Calculated properties

crystal	symmetry	theory	ΔE relative to Fm-3m [meV per atom]
zirconium(IV) sulfide	P4_2/nmc, #137	PBEsol	-55.80